{"formula": "Hf5ZrON4", "sg": "Cm", "xc": "DFT (r2SCAN)", "magnetic moment per atom [Bohr magnetons per atom]": 0.00}
{"formula": "HfCuLiSe₃", "sg": "Pnma", "xc": "DFT (r2SCAN)", "magnetic moment per atom [Bohr magnetons per atom]": 0.00}
{"formula": "GdLi₃Sb₂", "sg": "P3̄m1", "xc": "DFT (r2SCAN)", "magnetic moment per atom [Bohr magnetons per atom]": 0.00}
{"formula": "Sn₃Au₈", "sg": "C2/m", "xc": "r2SCAN+rVV10", "magnetic moment per atom [Bohr magnetons per atom]": 0.00}
{"formula": "ZnCoZr", "sg": "Imma", "xc": "DFT (r2SCAN)", "magnetic moment per atom [Bohr magnetons per atom]": 0.29}
{"formula": "HgCaO₂", "sg": "R3̄m", "xc": "r2SCAN+rVV10", "magnetic moment per atom [Bohr magnetons per atom]": 0.00}
{"formula": "ZrAsTe", "sg": "Immm", "xc": "DFT (r2SCAN)", "magnetic moment per atom [Bohr magnetons per atom]": 0.00}
{"formula": "NaLa2IrO6", "sg": "P21/c", "xc": "DFT (r2SCAN)", "magnetic moment per atom [Bohr magnetons per atom]": 0.00}
{"formula": "Zn₂IrTi", "sg": "I4/mmm", "xc": "DFT (r2SCAN)", "magnetic moment per atom [Bohr magnetons per atom]": 0.00}
{"formula": "AuCs₂Br₅", "sg": "P4/mmm", "xc": "r2SCAN+rVV10", "magnetic moment per atom [Bohr magnetons per atom]": 0.03}
{"formula": "Sn₃Ti₁₆FeO₄₀", "sg": "P1", "xc": "HSEsol", "remark": "the magnetic order is undecided", "magnetic moment per atom [Bohr magnetons per atom]": 0.07}
{"formula": "InZn₃Pd₆", "sg": "P2₁/m", "xc": "DFT (r2SCAN)", "magnetic moment per atom [Bohr magnetons per atom]": 0.00}
{"formula": "RuW17Se36", "sg": "Amm2", "xc": "HSE06+D3", "magnetic moment per atom [Bohr magnetons per atom]": 0.00}
{"formula": "ZrPdZn", "sg": "P63/mmc", "xc": "DFT (r2SCAN)", "magnetic moment per atom [Bohr magnetons per atom]": 0.00}
{"formula": "Ca3Al2TiSi3O13F2", "sg": "Cc", "xc": "DFT (r2SCAN)", "magnetic moment per atom [Bohr magnetons per atom]": 0.00}
{"formula": "Al₇GaY₈O₂₄", "sg": "P1̄", "xc": "DFT (r2SCAN)", "magnetic moment per atom [Bohr magnetons per atom]": 0.00}
{"formula": "Ca2NiGa", "sg": "R3m", "xc": "DFT (r2SCAN)", "magnetic moment per atom [Bohr magnetons per atom]": 0.00}
{"formula": "Ba3InN", "sg": "Pm-3m", "xc": "DFT (r2SCAN)", "magnetic moment per atom [Bohr magnetons per atom]": 0.00}
{"formula": "BiLiS₂", "sg": "I4₁/amd", "xc": "r2SCAN+rVV10", "magnetic moment per atom [Bohr magnetons per atom]": 0.00}
{"formula": "K2Na5", "sg": "R-3m", "xc": "DFT (r2SCAN)", "magnetic moment per atom [Bohr magnetons per atom]": 0.00}
{"formula": "FeNdO₃ perovskite", "xc": "r2SCANh", "remark": "4f moments left out", "magnetic moment per atom [Bohr magnetons per atom]": 0.00}
{"formula": "Y₃CsO₅", "sg": "Pnma", "xc": "r2SCAN+rVV10", "magnetic moment per atom [Bohr magnetons per atom]": 0.00}
{"formula": "PdBaP₂O₇", "sg": "Pnma", "xc": "DFT (r2SCAN)", "magnetic moment per atom [Bohr magnetons per atom]": 0.00}
{"formula": "CdGa2SiN4", "sg": "I-42m", "xc": "DFT (r2SCAN)", "magnetic moment per atom [Bohr magnetons per atom]": 0.00}
{"formula": "AlYGd", "sg": "Pnma", "xc": "DFT (r2SCAN)", "remark": "the magnetic order is undecided", "magnetic moment per atom [Bohr magnetons per atom]": 2.65}
{"formula": "ordered Mg₀.₂₅Zn₀.₇₅Te", "sg": "I4̄2m", "xc": "r2SCAN+rVV10", "magnetic moment per atom [Bohr magnetons per atom]": 0.00}
{"formula": "InMg₂CuS₄", "sg": "I4̄2m", "xc": "DFT (r2SCAN)", "magnetic moment per atom [Bohr magnetons per atom]": 0.00}
{"formula": "Bi₈Al₇CrB₁₆O₄₈", "sg": "P1", "xc": "DFT (r2SCAN)", "remark": "the magnetic order is undecided", "magnetic moment per atom [Bohr magnetons per atom]": 0.04}
{"formula": "GeSb₄Te₆S", "sg": "P3̄m1", "xc": "HSE06+D3", "magnetic moment per atom [Bohr magnetons per atom]": 0.00}
{"formula": "AuCuCs₂Br₆", "sg": "I4/mmm", "xc": "r2SCAN+rVV10", "magnetic moment per atom [Bohr magnetons per atom]": 0.00}
{"formula": "VYO₃", "sg": "Pnma", "xc": "r2SCAN+U", "magnetic moment per atom [Bohr magnetons per atom]": 0.00}
{"formula": "MnGe₁₅Te₈Se₈", "sg": "P1", "xc": "DFT (r2SCAN)", "magnetic moment per atom [Bohr magnetons per atom]": 0.00}